Relaxed structures from a DFT study of these cases:
- C on N's site with added H near the interface of Si3N4 on the polar faces of GaN
- C on N's site near the interface of Si3N4 on the polar faces of GaN

They can include metastable forms and reference structures, such as a clean host or a free molecule. Learned potentials proposed many of the starting structures, and made any amorphous part.

A periodic cell (CGa75H21N145Si50, charge -1), relaxed in HSE06:
292
Lattice="11.4786 0 0 -0.4415 11.4701 0 -0.2932 -0.2245 23.9293" pbc="T T T"
H 7.233 10.31 0.015
N 10.163 1.234 0.44
N 0.032 6.631 0.531
N 9.184 4.406 0.677
N 1.688 0.435 0.846
N 6.995 1.966 0.809
N 3.841 2.715 0.835
N 0.764 3.567 0.829
N 6.132 4.981 0.759
N 2.169 8.859 0.828
N 10.54 9.64 0.78
N 4.306 11.089 0.775
N 3.059 5.777 0.869
N 8.304 7.359 0.918
N 5.263 8.079 0.894
N 7.416 10.405 1.001
Ga 8.738 2.502 1.259
Ga 10.134 7.844 1.346
Ga 9.23 10.973 1.317
Ga 0.406 1.681 1.363
Ga 5.694 3.173 1.414
Ga 10.952 4.875 1.412
Ga 4.752 6.262 1.42
Ga 1.785 7.031 1.363
Ga 0.844 10.185 1.39
Ga 6.532 0.273 1.457
Ga 3.375 0.902 1.457
Ga 2.585 4.087 1.468
Ga 7.847 5.564 1.455
Ga 3.917 9.338 1.498
Ga 6.998 8.617 1.557
N 0.356 1.744 3.334
N 8.798 2.508 3.269
N 10.967 4.831 3.326
N 1.696 7.092 3.34
N 10.107 7.848 3.297
N 9.217 10.944 3.287
N 6.534 0.198 3.404
N 3.477 0.949 3.403
N 5.655 3.262 3.369
N 2.571 4.003 3.405
N 7.875 5.548 3.368
N 4.817 6.318 3.384
N 3.91 9.366 3.413
N 0.82 10.126 3.353
N 7.001 8.617 3.454
Ga 1.683 0.451 3.992
Ga 10.092 1.238 3.996
Ga 7.014 1.998 3.966
Ga 3.902 2.736 4.033
Ga 0.802 3.513 4.002
Ga 9.213 4.274 3.987
Ga 6.106 5.033 4.026
Ga 3.023 5.81 3.988
Ga -0.05 6.602 4.011
Ga 8.351 7.337 4.012
Ga 2.12 8.861 4.027
Ga 10.532 9.651 3.971
Ga 7.459 10.426 4.014
Ga 5.232 8.085 4.064
Ga 4.345 11.158 4.063
N 7.009 1.987 5.933
N 9.216 4.28 5.933
N 3.023 5.806 5.947
N -0.059 6.576 5.932
N 8.332 7.342 5.929
N 10.531 9.664 5.904
N 1.691 0.46 5.958
N 10.093 1.23 5.954
N 3.904 2.743 5.979
N 0.81 3.511 5.952
N 6.116 5.032 5.961
N 5.225 8.096 5.992
N 2.127 8.874 5.97
N 7.456 10.413 5.96
N 4.344 11.158 6.002
Ga 6.564 0.205 6.606
Ga 3.446 0.965 6.627
Ga 0.381 1.733 6.626
Ga 8.767 2.5 6.592
Ga 5.676 3.246 6.597
Ga 2.577 4.026 6.603
Ga 10.983 4.801 6.6
Ga 7.888 5.566 6.574
Ga 4.784 6.3 6.606
Ga 1.7 7.082 6.604
Ga 10.104 7.884 6.627
Ga 7.012 8.616 6.589
Ga 3.89 9.367 6.62
Ga 0.799 10.15 6.626
Ga 9.223 10.908 6.616
N 8.758 2.51 8.542
N 5.666 3.232 8.547
N 11.006 4.768 8.548
N 7.86 5.553 8.507
N 1.74 7.075 8.541
N 6.968 8.629 8.528
N 6.549 0.195 8.565
N 3.454 0.971 8.58
N 0.396 1.728 8.598
N 2.584 4.015 8.561
N 4.792 6.284 8.551
C 10.109 7.909 8.561
N 3.883 9.357 8.557
N 0.833 10.176 8.591
N 9.21 10.945 8.571
Ga 9.209 4.318 9.128
Ga -0.068 6.615 9.142
Ga 8.352 7.362 9.126
Ga 5.227 8.082 9.144
Ga 10.087 1.241 9.193
Ga 6.998 1.979 9.187
Ga 3.901 2.75 9.216
Ga 0.836 3.513 9.24
Ga 6.13 5.013 9.159
Ga 3.018 5.799 9.202
Ga 2.116 8.855 9.216
Ga 7.454 10.389 9.182
Ga 4.321 11.137 9.175
Ga 1.713 0.446 9.283
Ga 10.541 9.663 9.267
N 10.065 1.249 11.138
N 9.199 4.339 11.06
N 6.139 4.977 11.116
N -0.044 6.617 11.087
N 8.321 7.367 11.065
N 5.24 8.044 11.086
N 4.282 11.089 11.117
N 6.994 1.958 11.159
N 3.898 2.754 11.175
N 0.833 3.523 11.243
N 3.011 5.798 11.153
N 2.139 8.831 11.184
N 7.433 10.392 11.161
N 1.726 0.43 11.272
N 10.559 9.756 11.35
Ga 6.482 0.151 11.713
Ga 8.776 2.565 11.698
Ga 10.964 4.863 11.655
Ga 7.87 5.62 11.721
Ga 4.8 6.246 11.708
Ga 10.09 7.893 11.706
Ga 6.995 8.583 11.709
Ga 3.923 9.276 11.743
Ga 0.355 1.711 11.847
Ga 5.669 3.214 11.771
Ga 1.675 7.047 11.821
Ga 3.497 0.961 11.858
Ga 2.605 4.051 11.92
Ga 9.137 10.998 11.852
Ga 0.919 10.104 12.004
H 0.21 1.524 13.394
H 3.79 1.125 13.451
N 6.107 -0.001 13.55
N 8.939 2.946 13.557
N 10.792 5.188 13.598
N 8.076 5.764 13.646
N 5.014 6.088 13.61
N 9.991 7.804 13.624
N 6.977 8.275 13.608
N 2.948 4.267 13.805
N 1.399 7.124 13.752
N 4.054 8.665 13.751
N 9.018 0.002 13.949
N 5.573 3.124 13.875
H -0.02 4.527 14.016
N 1.573 9.81 13.971
H 6.543 3.374 14.096
Si 9.151 4.566 14.084
Si 8.399 7.407 14.144
H 4.262 9.601 14.126
Si 5.492 7.598 14.197
Si -0.226 6.83 14.258
Si 4.551 4.636 14.359
H 0.452 2.653 14.463
Si 2.381 8.331 14.486
H 9.318 10.973 14.485
Si 5.591 1.326 14.57
Si 6.956 11.178 14.624
Si 8.831 1.71 14.716
N 0.557 3.386 15.167
N 7.247 1.371 15.288
Si 2.177 3.903 15.273
Si 0.9 10.59 15.26
N 1.523 0.797 15.515
N 10.677 10.641 15.684
N 9.205 4.316 15.752
N 4.654 0.456 15.906
N 10.098 1.83 15.914
N 3.365 2.734 15.853
N 5.691 7.639 15.911
N 8.467 7.852 15.858
N 6.586 10.17 15.931
N -0.393 6.78 16.015
N 4.699 4.823 16.093
Si 10.614 3.453 16.174
N 2.803 8.035 16.181
Si -0.099 0.799 16.281
Si 3.022 1.171 16.283
H 9.053 5.108 16.36
N 1.948 5.246 16.409
Si 7.035 8.582 16.433
Si 9.804 7.577 16.894
Si 4.376 7.923 16.904
N 1.291 10.026 16.904
Si 5.27 10.861 16.916
Si 4.531 3.332 16.983
H 6.402 2.034 17.056
Si 3.444 5.387 17.206
Si 0.489 5.747 17.151
Si -0.361 10.194 17.302
N 4.247 9.572 17.529
N 11.067 4.208 17.615
Si 2.513 9.158 17.599
N 5.684 2.344 17.717
H 6.811 6.047 17.843
N 2.591 1.349 17.93
N 10.304 8.909 17.938
N -0.144 0.311 18.006
N 9.401 6.429 18.091
N 4.063 6.691 18.104
N 6.845 0.115 18.175
N 3.5 3.997 18.207
N 7.084 8.763 18.151
H 2.041 0.61 18.339
N 0.604 6.742 18.587
H 8.744 2.138 18.672
Si 7.931 5.989 18.796
Si 2.676 2.723 18.94
Si 7.368 10.356 18.875
Si 10.063 3.887 19.049
Si 5.903 1.272 19.149
N 9.651 2.205 19.123
N 8.357 4.424 19.339
N 2.112 8.84 19.335
Si 10.367 0.681 19.421
Si 10.569 6.51 19.374
N 8.977 10.669 19.498
Si 10.109 9.293 19.635
Si 6.503 8.121 19.715
Si 4.277 6.272 19.822
Si 1.604 7.26 19.935
N 4.98 -0.071 19.953
N 1.303 3.026 19.966
N 3.818 2.286 20.122
N 10.932 4.974 20.075
N 5.428 4.898 20.176
N 7.499 6.855 20.246
N 2.565 5.856 20.27
N 9.898 7.77 20.317
N 4.897 7.92 20.269
N 6.641 9.749 20.314
N 6.399 2.477 20.36
Si 7.111 4.043 20.436
N 2.142 0.314 20.505
Si 1.126 4.653 20.61
N -0.024 9.886 20.584
Si 1.721 10.058 20.574
Si 3.775 0.725 20.801
Si 4.898 3.359 20.756
Si 4.785 9.738 20.799
N 10.993 0.931 21.138
Si 1.134 1.597 21.052
H -0.381 10.7 21.099
N 0.696 7.357 21.545
Si 8.693 7.367 21.466
H 0.152 8.216 21.495
N 3.144 9.885 21.666
Si 7.265 10.088 21.912
N 8.373 0.275 22.151
N 7.365 4.297 22.171
N 0.773 4.825 22.317
N 8.201 8.738 22.314
N 4.52 3.627 22.412
N 9.545 6.021 22.355
N 5.533 10.145 22.396
H 7.574 0.812 22.502
N 4.076 0.934 22.474
Si 9.81 1.254 22.509
N 1.679 2.3 22.534
N 10.124 3.029 22.519
H 5.491 6.109 22.558
Si -0.167 6.23 22.642
Si 8.971 4.391 22.836
Si 5.787 4.714 22.941
Si 3.429 2.401 23.046
Si 0.381 3.349 23.04
Si 4.057 10.825 22.958
H 1.936 8.637 23.738
H 10.178 9.402 23.691
H 7.958 7.291 23.839
H 5.005 7.905 23.806

A periodic cell (CGa75H21N145Si50, charge +1), relaxed in HSE06:
292
Lattice="11.4786 0 0 -0.4415 11.4701 0 -0.2932 -0.2245 23.9293" pbc="T T T"
H 7.249 10.304 0.023
N 10.16 1.224 0.448
N 0.025 6.622 0.538
N 9.18 4.397 0.68
N 6.99 1.958 0.814
N 3.835 2.707 0.835
N 0.758 3.559 0.832
N 6.125 4.975 0.756
N 2.159 8.853 0.835
N 10.531 9.628 0.791
N 4.299 11.083 0.775
N 1.68 0.428 0.908
N 3.05 5.77 0.895
N 8.297 7.35 0.925
N 5.257 8.075 0.893
N 7.416 10.398 1.012
Ga 8.734 2.492 1.251
Ga 10.125 7.829 1.344
Ga 9.226 10.966 1.324
Ga 6.528 0.265 1.45
Ga 0.383 1.689 1.37
Ga 5.69 3.168 1.405
Ga 10.945 4.867 1.408
Ga 7.84 5.552 1.448
Ga 4.756 6.257 1.411
Ga 1.77 7.026 1.363
Ga 0.828 10.16 1.395
Ga 3.391 0.9 1.46
Ga 2.576 4.068 1.465
Ga 3.912 9.334 1.492
Ga 6.992 8.611 1.555
N 0.349 1.732 3.344
N 8.795 2.492 3.271
N 10.963 4.819 3.33
N 1.689 7.083 3.35
N 10.098 7.832 3.313
N 9.216 10.924 3.311
N 6.528 0.187 3.403
N 3.468 0.939 3.409
N 5.648 3.251 3.366
N 2.565 3.993 3.405
N 7.869 5.534 3.369
N 4.811 6.309 3.38
N 3.9 9.359 3.411
N 0.799 10.117 3.377
N 6.993 8.607 3.459
Ga 1.676 0.446 3.995
Ga 10.085 1.226 4
Ga 7.008 1.988 3.956
Ga 3.898 2.727 4.029
Ga 0.799 3.501 3.998
Ga 9.207 4.257 3.976
Ga 6.096 5.019 4.014
Ga 3.022 5.797 3.976
Ga -0.053 6.583 3.999
Ga 8.333 7.319 3.996
Ga 2.118 8.854 4.026
Ga 10.515 9.625 3.979
Ga 7.448 10.419 4.011
Ga 5.22 8.076 4.053
Ga 4.341 11.15 4.06
N 7.007 1.981 5.929
N 9.215 4.266 5.93
N 3.022 5.796 5.94
N -0.058 6.556 5.947
N 8.315 7.326 5.937
N 1.681 0.441 5.968
N 10.093 1.208 5.963
N 3.898 2.732 5.977
N 0.812 3.495 5.952
N 6.106 5.022 5.954
N 5.215 8.091 5.986
N 2.121 8.869 5.974
N 10.52 9.61 5.977
N 7.453 10.408 5.964
N 4.34 11.154 6.001
Ga 6.557 0.206 6.601
Ga 3.443 0.958 6.625
Ga 0.379 1.721 6.63
Ga 8.761 2.485 6.586
Ga 5.67 3.235 6.588
Ga 2.578 4.016 6.598
Ga 10.983 4.767 6.586
Ga 7.872 5.534 6.554
Ga 4.782 6.294 6.595
Ga 1.719 7.075 6.588
Ga 10.076 7.799 6.563
Ga 6.988 8.623 6.569
Ga 3.889 9.368 6.614
Ga 0.804 10.138 6.646
Ga 9.209 10.9 6.634
N 8.761 2.517 8.538
N 5.67 3.241 8.539
N 11.009 4.791 8.538
N 7.875 5.575 8.492
N 4.8 6.291 8.542
N 1.769 7.086 8.531
N 6.949 8.655 8.514
N 6.548 0.206 8.562
N 3.451 0.973 8.578
N 0.393 1.733 8.601
N 2.587 4.02 8.556
C 10.121 7.943 8.614
N 3.881 9.369 8.552
N 0.82 10.166 8.609
N 9.211 10.936 8.587
Ga 9.214 4.324 9.122
Ga 0.013 6.601 9.117
Ga 8.267 7.387 9.088
Ga 5.208 8.09 9.142
Ga 10.086 1.252 9.204
Ga 6.997 1.989 9.188
Ga 3.906 2.753 9.217
Ga 0.848 3.515 9.242
Ga 6.127 5.017 9.154
Ga 3.039 5.793 9.201
Ga 2.132 8.869 9.23
Ga 7.441 10.413 9.195
Ga 4.323 11.148 9.179
Ga 1.718 0.458 9.295
Ga 10.55 9.73 9.366
N 9.207 4.351 11.046
N 8.353 7.393 11.022
N 10.068 1.258 11.141
N 6.151 4.992 11.104
N 3.016 5.809 11.148
N -0.046 6.646 11.053
N 5.249 8.052 11.079
N 4.286 11.099 11.115
N 6.998 1.972 11.155
N 3.905 2.767 11.172
N 0.838 3.539 11.235
N 2.148 8.845 11.186
N 7.437 10.407 11.164
N 1.728 0.441 11.272
N 10.562 9.781 11.376
Ga 10.968 4.873 11.645
Ga 6.481 0.168 11.719
Ga 8.777 2.576 11.696
Ga 7.882 5.626 11.702
Ga 4.809 6.256 11.71
Ga 10.104 7.916 11.725
Ga 6.997 8.606 11.703
Ga 5.674 3.224 11.778
Ga 1.692 7.063 11.819
Ga 3.936 9.29 11.753
Ga 3.502 0.973 11.865
Ga 0.358 1.723 11.852
Ga 2.614 4.059 11.925
Ga 9.125 11.027 11.899
Ga 0.943 10.123 12.034
H 0.216 1.531 13.394
H 3.767 1.125 13.45
N 8.947 2.958 13.548
N 6.113 0.013 13.552
N 10.806 5.203 13.577
N 8.098 5.782 13.615
N 5.029 6.09 13.605
N 9.999 7.813 13.62
N 6.986 8.275 13.587
N 1.405 7.133 13.739
N 4.063 8.674 13.743
N 2.957 4.281 13.805
N 9.03 0.006 13.944
N 5.581 3.131 13.873
H -0.007 4.538 14
N 1.574 9.817 13.968
H 6.551 3.378 14.095
Si 9.165 4.576 14.073
Si 8.405 7.422 14.147
H 4.273 9.606 14.13
Si 5.498 7.603 14.195
Si -0.215 6.837 14.264
Si 4.562 4.641 14.367
H 0.461 2.659 14.464
Si 2.389 8.34 14.485
H 9.326 10.984 14.496
Si 5.606 1.337 14.583
Si 6.963 11.187 14.627
Si 8.841 1.726 14.717
N 0.558 3.406 15.153
N 7.262 1.38 15.288
Si 2.179 3.915 15.277
Si 0.9 10.597 15.262
N 1.524 0.804 15.51
N 9.214 4.333 15.738
N 10.676 10.647 15.679
N 3.368 2.744 15.847
N 4.661 0.466 15.902
N 10.108 1.842 15.907
N 5.697 7.646 15.904
N 8.47 7.856 15.852
N 6.591 10.174 15.925
N -0.389 6.784 16.011
N 4.707 4.829 16.096
Si 10.62 3.464 16.17
N 2.809 8.04 16.171
Si -0.097 0.805 16.284
Si 3.025 1.179 16.278
H 9.052 5.116 16.356
N 1.952 5.257 16.407
Si 7.04 8.587 16.438
Si 9.806 7.579 16.897
Si 4.381 7.925 16.902
N 1.289 10.023 16.898
Si 5.274 10.866 16.917
Si 4.535 3.337 16.987
H 6.413 2.045 17.068
Si 3.446 5.391 17.21
Si 0.492 5.75 17.155
Si -0.364 10.195 17.299
N 4.246 9.576 17.519
N 11.07 4.212 17.613
Si 2.512 9.161 17.601
N 5.684 2.345 17.72
H 6.812 6.045 17.841
N 2.59 1.355 17.923
N 10.302 8.91 17.935
N -0.143 0.312 18.003
N 9.403 6.427 18.087
N 4.066 6.697 18.103
N 6.843 0.115 18.174
N 3.499 3.999 18.206
N 7.083 8.764 18.151
H 2.037 0.615 18.327
N 0.603 6.745 18.587
H 8.737 2.142 18.691
Si 7.932 5.988 18.796
Si 2.678 2.722 18.941
Si 7.367 10.357 18.877
N 9.654 2.205 19.121
Si 10.064 3.886 19.051
Si 5.898 1.27 19.154
N 8.359 4.424 19.34
N 2.114 8.839 19.332
Si 10.365 0.679 19.418
Si 10.569 6.509 19.375
N 8.978 10.668 19.496
Si 10.108 9.292 19.636
Si 6.504 8.119 19.715
Si 4.279 6.273 19.824
Si 1.604 7.26 19.936
N 4.981 -0.08 19.955
N 1.311 3.023 19.975
N 3.827 2.278 20.113
N 10.938 4.973 20.076
N 5.427 4.897 20.179
N 7.499 6.853 20.246
N 2.566 5.856 20.27
N 9.896 7.768 20.317
N 4.897 7.919 20.269
N 6.642 9.746 20.316
N 6.401 2.475 20.362
Si 7.111 4.042 20.435
N 2.141 0.312 20.501
Si 1.132 4.653 20.612
N -0.024 9.882 20.583
Si 1.72 10.055 20.572
Si 3.775 0.719 20.798
Si 4.899 3.355 20.754
Si 4.785 9.73 20.8
N 10.991 0.926 21.137
Si 1.131 1.59 21.05
H -0.382 10.693 21.1
N 0.695 7.353 21.549
Si 8.691 7.365 21.467
H 0.149 8.212 21.498
N 3.141 9.879 21.667
Si 7.264 10.081 21.914
N 8.371 0.268 22.154
N 7.36 4.296 22.173
N 0.776 4.818 22.323
N 8.201 8.732 22.325
N 4.512 3.623 22.412
N 9.544 6.015 22.358
N 5.533 10.137 22.401
H 7.567 0.813 22.482
N 4.071 0.927 22.475
Si 9.806 1.247 22.5
N 1.669 2.279 22.546
N 10.119 3.022 22.524
H 5.481 6.11 22.562
Si -0.17 6.223 22.637
Si 8.966 4.387 22.834
Si 5.782 4.713 22.933
Si 3.427 2.394 23.042
Si 0.373 3.34 23.038
Si 4.055 10.818 22.951
H 1.919 8.632 23.745
H 10.162 9.387 23.701
H 7.955 7.287 23.845
H 5.004 7.907 23.805

A periodic cell (CGa75H22N145Si50), relaxed in r2SCAN:
293
Lattice="11.4786 0 0 -0.4415 11.4701 0 -0.2932 -0.2245 23.9293" pbc="T T T"
H 7.239 10.309 0.015
N 10.165 1.236 0.437
N 0.038 6.632 0.537
N 9.189 4.406 0.683
N 1.693 0.44 0.837
N 7 1.969 0.793
N 3.846 2.719 0.835
N 0.767 3.571 0.833
N 6.139 4.982 0.761
N 3.068 5.775 0.848
N 2.178 8.858 0.815
N 10.546 9.641 0.77
N 4.311 11.096 0.777
N 8.311 7.357 0.919
N 5.276 8.078 0.88
N 7.422 10.408 1.003
Ga 8.743 2.504 1.252
Ga 1.794 7.028 1.348
Ga 10.142 7.844 1.338
Ga 9.237 10.977 1.305
Ga 6.538 0.278 1.448
Ga 3.383 0.907 1.444
Ga 0.406 1.685 1.35
Ga 5.699 3.175 1.406
Ga 10.955 4.879 1.417
Ga 4.759 6.263 1.408
Ga 0.852 10.185 1.368
Ga 2.59 4.09 1.46
Ga 7.852 5.564 1.456
Ga 7.007 8.618 1.55
Ga 3.931 9.339 1.475
N 0.356 1.752 3.325
N 8.803 2.511 3.269
N 10.973 4.838 3.333
N 1.703 7.084 3.328
N 10.116 7.854 3.295
N 0.833 10.127 3.344
N 9.225 10.947 3.282
N 6.544 0.202 3.4
N 3.491 0.955 3.39
N 5.663 3.266 3.365
N 2.576 4.004 3.402
N 7.883 5.554 3.373
N 4.823 6.319 3.376
N 3.93 9.366 3.392
N 7.013 8.619 3.451
Ga 1.694 0.469 3.947
Ga 10.539 9.656 3.949
Ga 10.096 1.241 3.988
Ga 7.021 2.002 3.958
Ga 3.911 2.74 4.022
Ga 0.807 3.518 3.995
Ga 9.219 4.276 3.983
Ga 6.113 5.035 4.017
Ga 3.033 5.808 3.978
Ga -0.043 6.609 4.008
Ga 8.363 7.341 4.009
Ga 5.245 8.084 4.049
Ga 2.145 8.851 3.982
Ga 7.467 10.429 4.004
Ga 4.353 11.159 4.044
N 1.706 0.495 5.917
N 7.015 1.993 5.93
N 9.224 4.284 5.934
N 3.032 5.804 5.942
N -0.055 6.592 5.944
N 8.355 7.352 5.936
N 2.168 8.858 5.924
N 10.556 9.68 5.899
N 10.094 1.229 5.956
N 3.913 2.748 5.973
N 0.812 3.518 5.951
N 6.126 5.036 5.958
N 5.245 8.092 5.982
N 7.467 10.417 5.961
N 4.35 11.16 5.99
Ga 0.87 10.172 6.468
Ga 6.567 0.213 6.588
Ga 3.458 0.973 6.608
Ga 0.379 1.739 6.61
Ga 8.769 2.505 6.588
Ga 5.681 3.251 6.589
Ga 2.581 4.025 6.594
Ga 10.988 4.809 6.597
Ga 7.896 5.569 6.563
Ga 4.793 6.299 6.596
Ga 1.716 7.082 6.589
Ga 10.118 7.909 6.621
Ga 7.023 8.62 6.58
Ga 3.918 9.365 6.598
Ga 9.233 10.911 6.61
N 8.751 2.518 8.542
N 5.655 3.232 8.542
N 7.866 5.558 8.501
N 4.795 6.278 8.546
N 1.751 7.069 8.535
N 6.987 8.63 8.527
N 3.938 9.349 8.54
H 0.209 9.491 8.483
N 1.006 10.139 8.456
N 6.519 0.216 8.553
N 3.422 0.952 8.568
N 0.375 1.714 8.591
N 2.577 4.003 8.555
N 11.007 4.785 8.552
C 10.137 7.951 8.574
N 9.155 10.968 8.585
Ga 9.211 4.322 9.13
Ga 8.348 7.344 9.123
Ga 5.253 8.065 9.143
Ga 10.066 1.259 9.213
Ga 6.988 1.991 9.187
Ga 3.89 2.736 9.211
Ga 0.831 3.51 9.239
Ga 6.128 5.008 9.158
Ga 3.025 5.778 9.198
Ga -0.052 6.624 9.159
Ga 2.231 8.803 9.224
Ga 7.372 10.412 9.187
Ga 4.304 11.141 9.171
Ga 1.681 0.445 9.274
Ga 10.136 9.629 9.51
N 9.193 4.343 11.06
N 6.132 4.972 11.114
N 3.006 5.787 11.147
N -0.047 6.614 11.096
N 8.322 7.364 11.062
N 5.236 8.04 11.084
N 4.263 11.086 11.11
N 1.692 0.403 11.242
N 10.046 1.245 11.155
N 6.984 1.958 11.158
N 3.884 2.74 11.168
N 0.825 3.509 11.242
N 2.138 8.823 11.177
N 7.413 10.396 11.167
N 10.494 9.755 11.419
Ga 6.455 0.159 11.719
Ga 8.759 2.574 11.704
Ga 10.961 4.852 11.665
Ga 7.857 5.614 11.73
Ga 4.794 6.243 11.709
Ga 6.989 8.581 11.715
Ga 5.652 3.208 11.773
Ga 1.679 7.032 11.831
Ga 10.081 7.85 11.763
Ga 3.927 9.277 11.759
Ga 3.466 0.949 11.858
Ga 0.341 1.7 11.855
Ga 2.599 4.04 11.925
Ga 0.918 10.091 12.014
Ga 9.078 11.036 11.951
H 3.685 1.087 13.435
H 0.223 1.493 13.393
N 6.094 0.006 13.555
N 8.933 2.944 13.561
N 10.787 5.184 13.601
N 5.007 6.097 13.606
N 6.979 8.28 13.608
N 8.069 5.764 13.65
N 9.993 7.8 13.655
N 2.947 4.266 13.801
N 1.402 7.114 13.754
N 4.053 8.677 13.75
N 5.57 3.123 13.87
N 9.017 -0.012 13.954
H -0.024 4.516 14.019
N 1.557 9.803 13.958
H 6.544 3.376 14.08
Si 9.143 4.565 14.095
H 4.255 9.613 14.134
Si 8.392 7.407 14.163
Si 5.49 7.604 14.202
Si -0.218 6.819 14.279
Si 4.551 4.643 14.359
H 0.447 2.644 14.462
Si 2.378 8.326 14.489
H 9.315 10.96 14.508
Si 5.602 1.332 14.596
Si 6.946 11.167 14.629
Si 8.827 1.715 14.729
N 0.55 3.384 15.161
N 7.252 1.366 15.298
Si 2.173 3.896 15.27
Si 0.888 10.588 15.252
N 1.517 0.794 15.509
N 10.663 10.637 15.68
N 9.198 4.314 15.763
N 4.653 0.45 15.91
N 10.094 1.827 15.917
N 3.366 2.727 15.85
N 5.688 7.639 15.913
N 8.463 7.848 15.868
N 6.581 10.163 15.933
N -0.388 6.777 16.026
N 4.707 4.823 16.09
Si 10.613 3.45 16.184
N 2.8 8.034 16.177
Si -0.104 0.796 16.287
Si 3.016 1.166 16.283
H 9.039 5.103 16.375
N 1.951 5.245 16.4
Si 7.033 8.577 16.449
Si 9.803 7.574 16.906
Si 4.371 7.919 16.909
N 1.283 10.016 16.894
Si 5.266 10.855 16.928
Si 4.536 3.332 16.984
H 6.425 2.056 17.071
Si 3.446 5.385 17.205
Si 0.502 5.742 17.161
Si -0.369 10.188 17.301
N 4.243 9.569 17.536
N 11.076 4.199 17.621
Si 2.505 9.159 17.607
N 5.694 2.353 17.723
H 6.812 6.036 17.842
N 2.588 1.343 17.93
N 10.3 8.906 17.945
N -0.145 0.306 18.007
N 9.398 6.424 18.096
N 4.062 6.688 18.106
N 6.854 0.112 18.176
N 3.494 3.993 18.2
N 7.084 8.759 18.159
H 2.042 0.603 18.345
N 0.607 6.739 18.594
H 8.741 2.13 18.662
Si 7.927 5.981 18.801
Si 2.67 2.722 18.938
Si 7.372 10.352 18.885
N 9.644 2.196 19.124
Si 10.063 3.877 19.059
Si 5.914 1.266 19.155
N 8.357 4.415 19.34
N 2.106 8.843 19.34
Si 10.363 0.676 19.424
Si 10.568 6.503 19.379
N 8.979 10.663 19.508
Si 10.111 9.288 19.65
Si 6.504 8.117 19.726
Si 4.279 6.267 19.829
Si 1.607 7.26 19.947
N 4.977 -0.074 19.952
N 1.297 3.019 19.965
N 3.814 2.292 20.12
N 10.93 4.968 20.081
N 5.431 4.893 20.165
N 2.568 5.852 20.276
N 7.5 6.853 20.253
N 9.902 7.763 20.322
N 4.896 7.915 20.277
N 6.641 9.747 20.321
N 6.402 2.464 20.372
Si 7.118 4.027 20.44
N 2.143 0.313 20.51
Si 1.127 4.646 20.615
N -0.027 9.883 20.603
Si 1.719 10.058 20.588
Si 3.776 0.733 20.797
Si 4.897 3.361 20.755
Si 4.782 9.73 20.807
N 10.991 0.929 21.138
Si 1.131 1.592 21.057
H -0.387 10.696 21.118
Si 8.697 7.366 21.475
H 0.168 8.228 21.524
N 0.708 7.364 21.564
N 3.14 9.872 21.68
Si 7.264 10.091 21.919
N 8.365 0.283 22.146
N 7.367 4.295 22.175
N 0.778 4.827 22.322
N 8.209 8.743 22.321
N 4.52 3.635 22.411
N 9.55 6.022 22.363
N 5.533 10.143 22.405
H 7.565 0.821 22.502
N 4.081 0.937 22.472
Si 9.805 1.257 22.5
N 1.679 2.298 22.537
N 10.125 3.032 22.516
H 5.501 6.117 22.559
Si -0.159 6.234 22.65
Si 8.973 4.393 22.837
Si 5.791 4.72 22.942
Si 3.432 2.405 23.045
Si 0.384 3.351 23.042
Si 4.056 10.827 22.959
H 1.945 8.631 23.722
H 10.178 9.4 23.678
H 7.961 7.285 23.838
H 5.023 7.903 23.79
